Calculated properties

Calculations on ScAgMo2O8 (I-4m2, tetragonal) (under 7.5 GPa pressure) with r2SCAN (remark: without LO-TO splitting) yield a highest optical phonon frequency at Γ of 978 cm-1.